Simulation summary

## zinc-blende SiGe (space group #216), copper-for-silicon substitution, an ordered alloy, charge -2, spin 1/2, about Cs symmetry, nucleus: Si with 4 Ge at 2.39 to 2.41 Å, 5.96 Å from the atom with the most spin
DFT-HSE06 results
remark: the isotropic part lacks core polarization
²⁹Si HFC A_xx (principal value of smallest magnitude): -7.17 MHz
²⁹Si principal hyperfine coupling constant (intermediate in magnitude): -7.35 MHz
silicon-29 hyperfine interaction along the principal axis of strongest coupling: -13.3 MHz

## a single Al adatom on bare NiSi(010), in the setting Pnma, whose b is the shortest axis
transition-state theory on r2SCAN+rVV10 results
remark: this method missed its lab check on barriers; probably depends on the cell's size; the thin slab distorts; the surface is metastable, as it has a lower form
surface-diffusion hop rate per path, second-lowest-barrier direction, 25 °C: 1e-11 s⁻¹
surface-diffusion hop rate per path, second-lowest-barrier direction, 100 °C: 6.5e-07 s⁻¹
surface-diffusion hop rate per path, second-lowest-barrier direction, 250 °C: 0.20 s⁻¹
surface-diffusion hop rate per path, second-lowest-barrier direction, 400 °C: 220 s⁻¹

## a-TiO₂, one H2 molecule, bottleneck geometry for a single cell: centre to nearest atom of the empty glass 1.67 Å, ring composition 5 Ti and 5 O, shortest guest–glass separation H···O 2.03 Å
r2SCAN+rVV10 results
remark: a learned potential made the glass; for the intact gas, which may also react with the glass
jump length across the barrier: 5.3 Å
max. net displacement of a matrix atom in the diffusion jump: 0.1 Å
hopping barrier for that one jump from its shallower minimum, using coarser settings: 0.85 eV
ΔE‡ for that one hop from the deeper to the shallower site (coarser settings): 1.23 eV

## bare a-InGaZnO₄ surface, surface Zn atom (bonded to H and 3 O; 1.7 Å below the adsorbate-free surface's top heavy atom) beside intact adsorbed SiHMe3, surface coverage 0.86 nm⁻²
HSE06 ΔSCF on r2SCAN+rVV10 geometries results
remark: its lab check passed, but had no case like this; one small patch, and a learned potential made the glass; at best metastable, as a reacted form is lower
ΔE_B(Zn 2p3/2) relative to the substrate line: 0.51 eV

## hydroxylated α-cristobalite SiO₂(101) (single silanols, 4.9 OH/nm²), N atom (in C6H18N3O3Sn; bonded to 2 C and Sn; accepting an H bond from O; one of 3 alike) of the adsorbed product of the step O-Sn(NMe2)3* + O3 → O-Sn(NMe2)2(NMeCH2-OOOH)* (earlier: Sn(NMe2)4 binds at O-H and loses NMe2 as HNMe2), surface coverage 0.61 nm⁻²
HSE06 ΔSCF on r2SCAN+rVV10 geometries results
remark: its lab check passed, but had no case like this; the product may have lower forms
N 1s core ionization energy (relative to the vacuum level of the surface with no adsorbate, calibrated using one experimental peak): 404.62 eV

## Zn_i in amorphous AlN, charge q = 0, average of all cells
r2SCAN+rVV10 on r2SCAN geometries results
remark: not checked against measurements; a learned potential made the glass; a lower path may be missing; charge or spin leaves the guest in some cells
migration barrier over 10 Å from the lowest-energy site: 3.05 eV

## one N atom replacing one O atom in amorphous In-Ga-Zn oxide (In:Ga:Zn atomic ratio 1:3:2), O site, defect-free cell: d(O–Ga) = 1.84, 2.01 Å, d(O–Zn) = 1.98, 2.16 Å
DFT-r2SCAN results
remark: a learned potential made the glass; not checked against measurements, and a related check on crystals missed; a single hole may be bound too weakly; one site in one model
E_CBM - E(+/0): 0.62 eV
E_CBM - E(0/−): 1.06 eV
E(+/0) - E_VBM: 1.09 eV
E(0/−) - E_VBM: 0.65 eV

## gas-phase dissociative ionization e⁻ + Zr(NMe2)(OH)2 → Zr(OH)2 + NMe2⁺ + 2 e⁻
CCSD(T)//ωB97X-D3(BJ) results
remark: not checked against measurements; a ground state's spin is unsure; the ion is taken intact, though it has a lower isomer
thermodynamic energy threshold E_thr at 0 K: 13.12 eV

## the reaction CHCHCCHCH* → CHCHC* + C2H2* on Si-terminated NiSi2(111)
harmonic transition-state theory on RPBE//rev-vdW-DF2 results
log10(k_1/s⁻¹), forward step, T = 200 °C: -5.1
log10(k_1/s⁻¹), forward step, T = 300 °C: -1.9
log10(k_1/s⁻¹), forward step, T = 400 °C: 0.3
log10 of the reverse rate constant in s⁻¹ at 300 °C, per site at unit coverages: 6.1

## CH₂CHCHC(a) → CHCHCHC(a) + H(a) on the Rh(111) facet
rev-vdW-DF2 results
C–H distance in the transition state, breaking bond: 1.62 Å
absolute value of the transition-state imaginary frequency, frozen slab: 774 1/cm
q_ads(TS), net Bader charge: -0.46 e
ZPVE correction to the forward barrier height: -0.17 eV

## aluminium nitride (AlN), antimony-for-aluminum substitution, 1e20 neutral defects per cm³ at 300 K, in the relaxation time approximation
PBEsol (partly with r2SCAN force constants) + T-matrix and Boltzmann transport results
remark: the same calculation in r2SCAN missed its lab check
frequency below which phonons carry 50% of the heat: 6.6 THz
phonon mean free path Λ corresponding to a normalized cumulative thermal conductivity of 50%: 42 nm

## TiN(100) (clean surface), MoOCl4 adsorbed on a full inhibitor layer of butanethiol (bound by BuSH → C4H9S* + ½ H2; 5.6 per nm²), 1.78 nm² supercell, gas pressure 10 Pa
transition-state theory on optB88-vdW//r2SCAN+rVV10 results
remark: not checked against measurements; its electronic state is in doubt; the adsorbed precursor is ionized, so this holds only at about one per cell; the reference layer relaxed to a lower form; with estimated vibrations
log10 of the equilibrium site occupancy (fraction of sites) by the intact molecule at 400 °C, neglecting reactions: -4.6

## CH₃CH(CH₃)N adsorbate on Cu(111)
r2SCAN+rVV10//rev-vdW-DF2 results
remark: the same calculation in rev-vdW-DF2 missed its lab check
reaction energy to form it from the gases CH₄, NH₃ and H₂: 2.46 eV

## F at the Σ5 (001) twist grain boundary in bcc Mo, interstitial site of lowest energy, 1 impurity atom per 0.99 nm²
DFT-r2SCAN results
remark: this method missed its lab check
energy of the segregated solute minus that of the solute on a substitutional site in bulk Mo: -2.46 eV

## B on Si's site with added H near the interface of HfO2/SiO2 on Si0.75Ge0.25(001) strained to Si, 3.1 Å into Si₀.₇₅Ge₀.₂₅ from interface 1 (top (001) face of Si₀.₇₅Ge₀.₂₅, in contact with SiO₂)
DFT-HSE06 results
remark: one site in one model; this method missed its lab check
29Si isotropic hyperfine interaction at the main spin-bearing atom, charge state -1: -264.8 MHz

## 3C-carborundum (space group #216), vanadium-for-silicon substitution
DD-RSH-CAM results
remark: a lower state may be missing; this method missed its lab check on levels
ZPL position for hole capture by a center of charge 0: 1.10 eV
Franck–Condon shift for hole capture at charge 0: 0.36 eV
⟨ħω⟩ (h⁺ capture, initial q = 0): 92 meV
Huang–Rhys factor (lower bound) for hole capture in the 0 charge state: 3.9
classical NMP hole-capture barrier (initial charge state 0): 0.38 eV
luminescence band maximum for radiative capture of a hole by the defect with charge 0: 0.74 eV